AgCd₂GaTe₄ (I-42m), (001) biaxial strain, ε = +1% by r²SCAN → V/N 33.2 Å3/atom
HfO₈Si₂Sn (Cmmm) by GGA-PBEsol → V/N 10.0 Å3/atom
Al₃N₂P (P3m1) by GGA-PBEsol → V/N 13.2 Å3/atom
HSbSi (P3m1) by r2SCAN+D3(BJ) → V/N 23.1 Å3/atom